A Ga_{As}^{×} center (next to 2 Ga and 2 In) in InGa2AlAs4 (#38) (64-atom supercell, elemental reference states) was studied in LDA (remark: doubtful: it includes the strain energy of another functional's geometry), where its formation energy equals 1.85 eV.